Task: estimate the r2SCAN ΔSCF result for an oxygen divacancy (Va<sub>O</sub>–Va<sub>O</sub>) in InGaZnO<sub>4</sub> in P2/m, no. 10 (Ga and Zn ordered in rows, charge +2, on the O site with 1 Zn at 1.98 Å and 3 In at 2.15 to 2.17 Å, atom: Zn with 4 O at 1.89 to 2.09 Å, 2.2 Å from the defect) (remark: such values missed their lab check, which had only other elements).
Answer: Zn 2p binding energy shift with respect to the pristine bulk 0.87 eV, initial-state contribution to the Zn 2p core-level shift relative to the perfect crystal 1.12 eV and screening contribution to the Zn 2p binding-energy shift with respect to the pristine crystal -0.25 eV

Task: estimate the HSE06 ΔSCF on r2SCAN geometries result for a Zn atom (with a share of the trapped electrons; neighbours O at 1.92 and 2.00 Å; nearest metal Ga at 2.34 Å; 4.21 Å from the defect) at an O vacancy holding one H (charge -1; as H on metal; the missing O was bonded to 2 Ga and 1 Zn; nearest metals Ga at 1.7 Å, Zn at 1.8 Å, Ga at 2.5 Å, Zn at 3.1 Å and Zn at 3.3 Å) in amorphous gallium zinc oxide with an atomic Ga:Zn ratio of 1:5 (remark: not checked against measurements; a learned potential made the glass; metals trap two of the electrons, and in HSE06 such forms are almost never as stable as charge +1; without the cell's charged background, about 0.2 eV higher per unit of positive charge).
Answer: zinc 2p core-level binding energy minus its mean value in the film without defects 0.54 eV

Q: What does LAK ΔSCF on r2SCAN geometries give for a Zn atom (neighbours O at 1.91, 1.94 and 2.18 Å; H at 1.61 Å; nearest metal Ga at 3.14 Å; 1.61 Å from the defect) at interstitial H (charge -1; as H on metal; nearest metals Zn at 1.6 Å, In at 1.9 Å, Ga at 2.8 Å, In at 2.9 Å and In at 2.9 Å) in amorphous oxide with a metal composition of In:Ga:Zn = 1:2:1 (remark: not checked against measurements; a learned potential made the glass; usually not the lowest form at this charge; without the cell's charged background, about 0.2 eV higher per unit of positive charge)?
A: The zinc 2p core-level binding energy minus its mean value in the film without defects is -0.10 eV.

Q: What does HSE06 ΔSCF on r2SCAN geometries give for a Zn atom (neighbours O at 1.96, 1.97 and 1.98 Å; H at 1.76 Å; nearest metal Zn at 2.76 Å; 1.76 Å from the defect) at an O vacancy holding one H (charge +1; as H on metal; the missing O was bonded to 1 In and 3 Zn; nearest metals Zn at 1.7 Å, In at 2.2 Å, Zn at 2.4 Å, Zn at 2.5 Å and In at 3.3 Å) in amorphous indium zinc oxide with an atomic In:Zn ratio of 1:1 (remark: not checked against measurements; a learned potential made the glass; without the cell's charged background, about 0.2 eV higher per unit of positive charge)?
A: The zinc 2p core-level binding energy minus its mean value in the film without defects is 0.12 eV.

Task: estimate the r2SCAN ΔSCF result for a Zn atom (neighbours O at 1.95, 2.03, 2.09, 2.09 and 2.21 Å; nearest metal Zn at 2.67 Å; 2.82 Å from the defect) at interstitial H (charge +1; as a hydroxyl; nearest metals Zn at 2.4 Å, Zn at 2.5 Å, Zn at 2.6 Å, Zn at 2.8 Å and Zn at 2.9 Å) in amorphous oxide with a metal composition of In:Ga:Zn = 1:3:6 (remark: not checked against measurements; a learned potential made the glass; includes a lasting rearrangement of the glass; without the cell's charged background, about 0.2 eV higher per unit of positive charge).
Answer: zinc 2p core-level binding energy minus its mean value in the film without defects -0.25 eV

Task: estimate the LAK ΔSCF on r2SCAN geometries result for a Zn atom (with a share of the trapped electrons; neighbours O at 1.92, 1.99 and 2.13 Å; nearest metal Zn at 2.39 Å; 1.83 Å from the defect) at an O vacancy holding one H (charge -1; as H on metal; the missing O was bonded to 1 In and 3 Zn; nearest metals Zn at 1.5 Å, Zn at 1.7 Å, Zn at 1.8 Å, Zn at 2.6 Å and Zn at 2.9 Å) in amorphous indium zinc oxide with an atomic In:Zn ratio of 1:3 (remark: not checked against measurements; a learned potential made the glass; metals trap two of the electrons, and in HSE06 such forms are almost never as stable as charge +1; without the cell's charged background, about 0.2 eV higher per unit of positive charge).
Answer: zinc 2p core-level binding energy minus its mean value in the film without defects 0.29 eV

Q: What does LAK ΔSCF on r2SCAN geometries give for a Zn atom (neighbours O at 1.95, 2.00 and 2.01 Å; H at 1.65 Å; nearest metal Zn at 3.02 Å; 1.65 Å from the defect) at an O vacancy holding one H (charge -1; as H on metal; the missing O was bonded to 1 In, 1 Ga and 2 Zn; nearest metals In at 1.8 Å, Zn at 2.0 Å, Zn at 2.3 Å, Ga at 2.7 Å and Ga at 3.5 Å) in amorphous In-Ga-Zn oxide (In:Ga:Zn = 2:1:1) (remark: not checked against measurements; a learned potential made the glass; it may ionize in a larger cell; metals trap two of the electrons, and in HSE06 such forms are almost never as stable as charge +1; without the cell's charged background, about 0.2 eV higher per unit of positive charge)?
A: The zinc 2p core-level binding energy minus its mean value in the film without defects is 0.29 eV.

Q: What does r2SCAN ΔSCF give for a Zn atom (with a share of the trapped electrons; neighbours O at 2.00, 2.18 and 2.19 Å; nearest metal In at 2.56 Å; 1.62 Å from the defect) at an O vacancy holding one H (charge -1; as H on metal; the missing O was bonded to 1 In and 2 Zn; nearest metals Zn at 1.6 Å, Zn at 1.9 Å, In at 2.0 Å, Zn at 3.0 Å and Zn at 3.1 Å) in amorphous oxide with a metal composition of In:Ga:Zn = 1:1:2 (remark: not checked against measurements; a learned potential made the glass; it may ionize in a larger cell; metals trap two of the electrons, and in HSE06 such forms are almost never as stable as charge +1; without the cell's charged background, about 0.2 eV higher per unit of positive charge)?
A: The zinc 2p core-level binding energy minus its mean value in the film without defects is 0.00 eV.

Q: What does HSE06 ΔSCF on r2SCAN geometries give for a Zn atom (neighbours O at 1.98, 2.02, 2.03, 2.10 and 2.25 Å; nearest metal Zn at 2.92 Å) in amorphous In-Ga-Zn oxide (In:Ga:Zn = 5:1:6) (defect-free, quenched sample 1) (remark: not checked against measurements; a learned potential made the glass)?
A: The zinc 2p core-level binding energy minus its mean value in the film without defects is -0.23 eV.